First-principles data

According to r2SCAN meta-GGA, tetragonal La-Sc-Pt-Al compound LaScPt$_{2}$Al (space group I$\bar{4}$m2, #119) has an absorption of a small sphere in water (400 to 700 nm) of 21 μm²/μm³ and an absorption of a small sphere in water (700 to 1350 nm) of 6.0 μm²/μm³.